Calculated properties

| crystal | space group | system | theory | mean atomic volume [A^3/atom] |
|---|---|---|---|---|
| trigonal ordered WS0.5Se1.5 | P3m1, No. 156 | +1.5% uniaxial strain along [1-100] | r2SCAN+rVV10 | 20 |
| triclinic BaGe2O5 (barium digermanate) | P-1, No. 2 | - | rigid-ion Morse (force field) | 12 |